Computed values

[DFT (r2SCAN)] intermetallic Fe2CoPtNi2 (P4mm): lowest Γ-point phonon frequency excluding acoustic modes (imaginary reported as negative) = -91.77 cm-1
[DFT (r2SCAN)] B1 SrO, +2.4% isotropic strain within the (110) plane: lowest Γ-point phonon frequency excluding acoustic modes (imaginary reported as negative) = 165.5 cm-1